diffusion of the Co vacancy along the Σ3 (112)[1-10] symmetric tilt grain boundary in fluorite CoSi2 was studied in RPBE (remark: not checked against measurements), where its defect formation energy at the boundary minus that of the same defect in bulk CoSi₂ equals -0.71 eV.
Within DFT (r2SCAN), an O atom (bonded to 4 In; 2.80 Å from the defect) at an O vacancy holding one H (charge -1; as H on metal; the missing O was bonded to 4 In; nearest metals In at 2.2 Å, In at 2.2 Å, In at 2.2 Å, In at 2.3 Å and In at 3.6 Å) in amorphous In-Ga-Zn oxide (In:Ga:Zn = 10:1:1) (remark: such values missed their lab check; a learned potential made the glass; it may ionize in a larger cell; metals trap two of the electrons, and in HSE06 such forms are almost never as stable as charge +1) is found to have a ¹⁷O quadrupolar coupling constant C_Q of 1.66 MHz and a η (EFG) of 0.81.
Within DFT (r2SCAN), TaN (P-6m2) (WC-type structure, under a constant hydrostatic pressure of 4 GPa, in shear on (0001) along [1-100], other stresses relaxed, stress and strain counted from the hydrostatic state) is found to have a relative volume change at 1.4% shear strain of 0.0 %, a relative volume change at 3.5% shear strain of 0.1 %, a relative volume change at 7% shear strain of 0.4 %, a relative volume change at 10.5% shear strain of 0.9 %, a relative volume change at 14% shear strain of 1.6 % and a relative volume change at 16.1% shear strain of 2.1 %.
F in an interstitial site at the coherent twin boundary with (111) twin plane in rhodium (Fm-3m) was studied in DFT (r2SCAN) (remark: not checked against measurements), where its ΔE_seg, most favourable site in the fault, negative values favouring segregation equals -0.028 eV.
Within RPBE//rev-vdW-DF2, *Al(CH₃)₃ → *Al(CH₃)₂ + *CH₃ on the Al-terminated (100) facet of RuAl is found to have a forward activation barrier from the adsorbed reactant of 0.85 eV and a transition-state energy relative to the gas-phase reactant of 0.30 eV.
Within rev-vdW-DF2//r2SCAN+rVV10, the reaction SiH3* → SiH3(g) (desorption of a radical) at a surface C atom on otherwise hydrogen-covered 4H-SiC(000-1) (C-H at a neighbouring site, 0.98 nm² periodic surface cell) (remark: not checked against measurements) is found to have a desorption energy, ΔE_des of 3.97 eV.
A full inhibitor layer of HCOOH (bound by HCOOH → CHO2* + ½ H2) on clean tungsten (110) surface (supercell area 1.48 nm², surface density 7.4 molecules per nm²) was studied in r2SCAN+rVV10 (remark: this method missed its lab check on layers' densities and losses; the full layer is bonded otherwise than a lone molecule), where its average energy change of the reaction per molecule equals -2.23 eV and its ΔEr of re-attaching the weakest-held molecule equals -1.28 eV.
PF adsorbed on Si-terminated NiSi2(111) was studied in optB88-vdW//rev-vdW-DF2 (remark: the same calculation in rev-vdW-DF2 missed its lab check), where its ΔE_form with HF, PH₃ and H₂ gases as the energy reference equals -0.60 eV.
The reaction MoO2Cl2 → MoO2Cl2* (between the inhibitors) at a full inhibitor layer of benzotriazole (bound by benzotriazole → C6H4N3* + ½ H2; 5.0 per nm²), less one molecule per cell, on bare TiN(100) surface (supercell area 1.78 nm², p_gas = 10 Pa) was studied in transition-state theory on r2SCAN+rVV10 (remark: not checked against measurements; from a constrained structure, not a true saddle; its electronic state is in doubt; the top may be a constrained point on the way into the layer; with estimated vibrations), where its log10(r_net / s⁻¹) per site at 250 °C, competing reactions neglected equals -8.0, its log10(r_net / s⁻¹) per site at 400 °C, competing reactions neglected equals -6.6 and its log10(r_net / s⁻¹) per site at 550 °C, competing reactions neglected equals -5.7.
An O atom (bonded to 2 In and 2 Zn; 3.03 Å from the defect) at an O vacancy holding one H (charge +1; as H on metal; the missing O was bonded to 3 In; nearest metals In at 2.1 Å, In at 2.2 Å, In at 2.9 Å, In at 3.5 Å and Zn at 3.6 Å) in amorphous In-Zn-O with In:Zn = 1:5 was studied in HSE06 on r2SCAN geometries (remark: such values missed their lab check; a learned potential made the glass), where its ¹⁷O quadrupolar coupling constant C_Q equals -0.75 MHz.
adsorbed MoCl₅ on the Si₀.₅Ge₀.₅(100)-2×1 surface with singly Cl-terminated dimers (one Cl per dimer atom) (intact molecule, surface coverage 0.82 nm^-2) was studied in r2SCAN+rVV10 (remark: one random arrangement of the alloy), where its shortest nonbonded Mo···Cl distance between adsorbate Mo and surface Cl equals 3.34 Å and its largest change in d(Mo–Cl) from the free to the adsorbed molecule equals 0.053 Å.
Within HISS, Si on Zr's site in monoclinic ZrO2 (P21/c) (net spin 1 μB at charge +1 and 0 μB at charge 0, in a metastable form at charge +1) (remark: such values missed their lab check) is found to have an energy released on relaxing charge state +1 from the equilibrium geometry of charge state 0 to its own of 1.38 eV, a Huang–Rhys S of the final charge state +1 after a vertical transition at the geometry of charge state 0 of 33, an effective phonon frequency ħΩ for charge state +1 in the +1/0 configuration coordinate diagram of 38 meV, an energy released on relaxing charge state 0 from the equilibrium geometry of charge state +1 to its own of 1.61 eV, a Huang–Rhys S of the final charge state 0 after a vertical transition at the geometry of charge state +1 of 35 and an effective phonon frequency ħΩ for charge state 0 in the +1/0 configuration coordinate diagram of 42 meV.
An aluminum vacancy adjacent to an yttrium substitutional on aluminum in wurtzite aluminum nitride (spin-polarized, total moment 1 μB at charge state -2 and 0 μB at charge state -3, not the lowest-energy structure but a metastable one at charge state -2) was studied in r2SCAN + one-dimensional multiphonon theory with HSE06 coupling (remark: the carrier changes its orbital on the way; from an extrapolated curve; other routes probably dominate; such values missed their lab check badly, and real capture can be far faster), where its hole capture cross-section σp at 300 K via direct multiphonon emission, defect charge q = -3 before capture equals 7.8e-21 cm².
Within DFT (LDA), Ti-alloyed polar Pca2₁ ZrO₂ with Ti on 6.25% of cation sites (ε_biax = -1%, (111) film, one Zr₃₀Ti₂O₆₄ SQS, monodomain, axes: 1 long, 3 along P (P = 0 in fluorite)) (remark: not checked against measurements) is found to have a piezoelectric modulus e33 of -2.10 C/m², a piezoelectric modulus e31 of -1.33 C/m², a piezoelectric modulus e32 of -1.95 C/m², a piezoelectric modulus e15 of -0.23 C/m² and a piezoelectric modulus e24 of 0.83 C/m².
An aluminum vacancy in α-alumina (charge +2, spin 3/2, about C1 symmetry, nucleus: Al with 6 O at 1.82 to 2.00 Å, 3.49 Å from the atom with the most spin) was studied in PBEsol on HSE06 geometries (remark: a lower, rearranged state exists; the state is in doubt), where its ∫(ρ↑ − ρ↓) dV over the atom's Voronoi cell equals -0.005 electrons.
Within r2SCAN with HSE06 band edges + a hydrogenic model with r2SCAN's band mass, an interstitial lithium atom in beta-gallium oxide (remark: a lower state may be missing; the host's gap may be too narrow) is found to have a (1+/0) level relative to the valence band maximum of 4.17 eV and a (1+/0) level's depth below the conduction band minimum of 0.03 eV.
Within ωB97M-V//ωB97X-D3(BJ), gaseous Si(nPr)(OMe) (name: methoxo(propyl)silicon) is found to have a contribution of silicon 3p atomic orbitals to the molecular orbital that loses an electron on vertical ionization of 41 %, a contribution of silicon 3s atomic orbitals to the molecular orbital that loses an electron on vertical ionization of 22 %, a contribution of carbon 2p atomic orbitals to the molecular orbital that loses an electron on vertical ionization of 19 %, a contribution of oxygen 2p atomic orbitals to the molecular orbital that loses an electron on vertical ionization of 8 %, a contribution of hydrogen 1s atomic orbitals to the molecular orbital that loses an electron on vertical ionization of 4 % and a r_rms of the orbital vacated on vertical ionisation of 1.8 Å.
a freestanding (100)-oriented HfO₂ thin film 2 cation layers thick, cut from the ferroelectric orthorhombic Pca2_1 phase (polar c axis, bare surfaces) was studied in LDA on r2SCAN+rVV10 geometries (remark: not checked against measurements), where its total energy of the corresponding bulk phase relative to the bulk m-phase (P21/c) equals 48.6 meV per cation.
An O atom (bonded to 2 In, 1 Ga and 1 Zn; 3.30 Å from the defect) at an O vacancy holding one H (charge +1; as H on metal; the missing O was bonded to 3 In; nearest metals In at 2.0 Å, In at 2.2 Å, In at 2.2 Å, Ga at 3.0 Å and Zn at 3.1 Å) in amorphous In-Ga-Zn oxide (In:Ga:Zn = 4:2:3) was studied in LAK on r2SCAN geometries (remark: such values missed their lab check; a learned potential made the glass), where its ¹⁷O quadrupolar coupling constant C_Q equals -2.55 MHz.
Within scalar-relativistic r2SCAN, an isolated pair of neutral K and Co atoms (lowest electronic state found) is found to have a HOMO level at 0.5 Å separation of -2.79 eV, a HOMO level at 0.6 Å separation of -4.32 eV, a HOMO level at 0.7 Å separation of -4.49 eV, a HOMO level at 0.8 Å separation of -5.09 eV, a HOMO level at 0.9 Å separation of -6.09 eV and a HOMO level at 1 Å separation of -6.35 eV.
Within B2GP-PLYP-D3(BJ)//ωB97X-D3(BJ), the gas-phase dissociation ZrCp(NH2)3 → ZrCp(NH2)2 + NH2 (remark: not checked against measurements) is found to have a bond dissociation energy at 0 K of 4.05 eV.
The reaction SiH4(g) + Cl* → SiH3* + HCl(g) (exchange with a surface group; the two bonds swap partners) at a surface Si atom that is rebonded to a step on Cl-terminated Si(001)-(2×1) with rebonded SB steps (slab model with a 4.73 nm² lateral cell) was studied in r2SCAN+rVV10 (remark: not checked against measurements), where its Ea from the adsorbed state equals 1.86 eV, its saddle-point energy relative to the separated reactants equals 1.61 eV, its Eb,rev referenced to the adsorbed products equals 1.07 eV and its overall energy barrier including desorption (largest rise from any state to a later one) equals 1.86 eV.
Within DFT-PBEsol, ZrO₂:Ge (6.25 cat%) in the monoclinic P21/c phase (lattice-matched to the polar phase's (111) plane under +3% biaxial strain, own minimum-energy orientation, cation disorder from a single Zr₃₀Ge₂O₆₄ SQS) (remark: not checked against measurements) is found to have a shortest lattice parameter of the pseudocubic cell of 4.979 Å, an intermediate pseudocubic lattice parameter of 5.176 Å and a longest pseudocubic lattice constant of 5.318 Å.
a perovskite SrTiO₃/SrHfO₃ (111) superlattice (2 and 2 cation planes in turn, stress-free, space group Pc, pseudocubic axes a ≤ b ≤ c, single domain at 0 K and fixed strain) was studied in DFT (LDA) (remark: the same calculation in r2SCAN+rVV10 missed its lab check; omits the quantum motion that keeps real SrTiO3 non-polar), where its smallest eigenvalue of the static dielectric tensor equals 57.0, its intermediate principal static relative permittivity equals 81.1 and its largest principal zero-frequency dielectric constant equals 99.3.
Pt_Si–V_Si defect complex in diplatinum silicide (I4/mmm) was studied in RPBE (remark: the same calculation in r2SCAN missed its lab check on diffusion in compounds), where its effective formation energy at 300 °C and exact stoichiometry equals 3.79 eV.
Ga(OH)₂(H₂O)–PH₂ + H2O (aqueous Ga–P cleavage, GaP cluster model) (hydrolysis in pure water, 6 additional explicit water molecules) was studied in r2SCAN-D4/SMD//B3LYP-D4 (remark: this method missed its lab check; the change with temperature is unreliable; the metal has fewer neighbors than in many solids, so may react far more easily than its film; the metal may hold too few waters; ωB97M-V's barriers on metals are below measured ones), where its log10 of the per-bond transition state theory rate in s⁻¹ at 80 °C in pure H2O equals 5.2 and its log10 of the per-bond transition state theory rate in s⁻¹ at 160 °C in pure H2O equals 6.1.
Within DFT (r2SCAN), an O atom (bonded to 3 In; 3.05 Å from the defect) at interstitial H (charge -1; as H on metal; nearest metals In at 1.9 Å, In at 2.0 Å, In at 2.7 Å, Zn at 2.9 Å and In at 3.2 Å) in amorphous indium gallium zinc oxide with an atomic ratio of In:Ga:Zn = 3:1:1 (remark: such values missed their lab check; a learned potential made the glass; usually not the lowest form at this charge; includes a lasting rearrangement of the glass) is found to have a ¹⁷O quadrupolar coupling constant C_Q of 5.45 MHz and a η (EFG) of 0.23.
An In atom (neighbours O at 2.01, 2.07, 2.14, 2.16 and 2.36 Å; nearest metal Ga at 3.29 Å; 4.99 Å from the defect) at an O vacancy (charge +1; the missing O was bonded to 1 In and 2 Ga; nearest metals Ga at 1.9 Å, In at 2.2 Å, Ga at 2.6 Å, Zn at 3.2 Å and Zn at 3.3 Å) in amorphous InGaZnO₄ with a low mass density of 4.75 g cm⁻³ was studied in HSE06 on r2SCAN geometries (remark: not checked against measurements; a learned potential made the glass; this method's Ga and In couplings were 30 to 70% too small in two measured radicals; the isotropic part lacks core polarization; this form is never the stable one in HSE06), where its ¹¹⁵In Fermi contact hyperfine coupling equals 157 MHz, its principal value of A(¹¹⁵In) with the smallest magnitude equals 153 MHz, its A_mid(¹¹⁵In) (hyperfine principal value of intermediate magnitude) equals 154 MHz and its largest-magnitude principal value of the ¹¹⁵In hyperfine tensor equals 165 MHz.
Within binary-encounter-Bethe (BEB) theory on Hartree-Fock orbitals with an ωB97M-V threshold, gaseous TiCl4(NH3) (name: amminetetrachlorotitanium) (remark: not checked against measurements; Hartree-Fock's electronic state may differ from DFT's) is found to have an electron collisional ionisation rate coefficient in a Maxwellian plasma with kT_e = 2 eV of 2.9e-16 m³/s, an electron collisional ionisation rate coefficient in a Maxwellian plasma with kT_e = 3 eV of 2.9e-15 m³/s, an electron collisional ionisation rate coefficient in a Maxwellian plasma with kT_e = 5 eV of 2.2e-14 m³/s and an electron collisional ionisation rate coefficient in a Maxwellian plasma with kT_e = 10 eV of 1.2e-13 m³/s.
gaseous SrCp2⁺ (doublet, cation of: bis(cyclopentadienyl)strontium) was studied in ωB97X-D3(BJ), where its zero-point energy equals 4.512 eV.
Within hybrid DFT (HSE06), Al on Ga's site next to a vacancy of Ga in wurtzite GaN (P63mc) (charge -1, spin 1, about C1 symmetry, nucleus: Ga with 4 N at 1.92 to 1.96 Å, 1.92 Å from the atom with the most spin, the highest in isotropic coupling's size of 3 such) (remark: the isotropic part lacks core polarization) is found to have a ⁶⁹Ga isotropic hyperfine coupling of -51.4 MHz and a b(⁶⁹Ga) (axial hf term, A∥ = a + 2b) of 0.51 MHz.
The reaction GeH3* → GeH* + H2(g) (elimination from an adsorbed fragment; the group's H leaves with one of its own H atoms) at the two atoms of one dimer (Ge-GeH3 and Ge-H) on otherwise H-covered Ge(001)-2×1 (2.56 nm² cell) was studied in r2SCAN+rVV10 (remark: the surface rearranged as it relaxed), where its ZPE correction to Ea equals -0.12 eV and its zero-point correction to ΔE_rxn, to the separated products equals -0.16 eV.